{"compound": "rhombohedral ordered In₀.₆Ga₀.₄As", "space_group": "R3m", "system": "under biaxial strain of +3% in the (0001) plane, other dimensions fixed", "method": "r²SCAN", "E(ε) − E(0) [meV/atom]": 20.13, "mean in-plane stress σ_∥ (positive = tensile) [GPa]": 3.833}
{"compound": "tetragonal LaY₂Cu", "space_group": "P4mm", "method": "r²SCAN", "cell volume per atom [Å³/atom]": 28.7}
{"compound": "monoclinic SrZnSeO₅", "space_group": "C2/c", "method": "r2SCAN+D3(BJ)-ATM", "electron effective mass [m_e]": 0.37}
{"compound": "monoclinic TaPtSe₃Te", "space_group": "Cm", "method": "r2SCAN+D3(BJ)", "ΔE_f [eV per atom]": -0.52}
{"compound": "RuPb", "space_group": "Pm-3m", "system": "on the lattice of RuSn", "method": "LDA", "remark": "without LO-TO splitting", "maximum zone-center phonon frequency (no LO-TO splitting) [cm^-1]": 181}
{"compound": "cubic ZrSn₆", "space_group": "Fm3̄m", "method": "HSE06", "computed band gap E_g [eV]": 0.00}
{"compound": "rock-salt CaO", "space_group": "Fm-3m", "system": "-3% biaxial strain in the (111) plane, other dimensions held", "method": "PBEsol", "computed band gap E_g [eV]": 3.44, "measured": "unstrained CaO (Fm-3m): band gap 7.0 eV"}
{"compound": "tetragonal InGaAl₂N₄", "space_group": "P4̄2m", "method": "HSE06", "computed band gap E_g [eV]": 3.13}
{"compound": "orthorhombic WVSiGe", "space_group": "Pmm2", "system": "constrained to the WTiSiGe lattice", "method": "PBEsol", "room-temperature resistivity [micro-ohm cm]": 25.5}
{"compound": "cubic Ti₃SnO₈", "space_group": "P4̄3m", "method": "PET-OMat-S (machine-learned potential)", "lowest optical phonon frequency at Γ (imaginary shown as negative) [cm^-1]": -210.6}
{"compound": "cubic Rb₃AlH₆", "space_group": "Fm3̄m", "method": "PBEsol", "remark": "doubtful", "hole effective mass (harmonic mean over directions) [m_e]": 1.708}
{"compound": "trigonal Al₂BP₂As", "space_group": "P3m1", "system": "biaxially strained by -1% in the (101̄0) plane", "method": "PET-MAD-S 1.6+D3(BJ) (machine-learned potential)", "cell volume per atom [Å³/atom]": 17.8}
{"compound": "tetragonal GeS₂", "space_group": "I4̄2d", "method": "HISS", "remark": "without LO-TO splitting", "maximum zone-center phonon frequency (no LO-TO splitting) [cm^-1]": 430}
{"compound": "AlBP2", "space_group": "P3m1", "system": "at 10 GPa", "method": "r²SCAN", "lattice constant a [Å]": 3.404, "c [Å]": 5.877, "calculated density [g/cc]": 2.808, "mean distance to the closest neighbouring atom [Å]": 2.041, "minimum first-shell coordination distance d_min of Al [Å]": 2.216, "maximum distance from Al to its first-shell neighbors [Å]": 2.312}
{"compound": "tetragonal AuAg₂Zn", "space_group": "I4̄m2", "method": "PBEsol", "ΔE_f [eV per atom]": -0.10}
{"compound": "trigonal ordered Cd₀.₁₂₅Zn₀.₈₇₅S", "space_group": "P3m1", "method": "WC", "cell volume per atom [Å³/atom]": 20.2}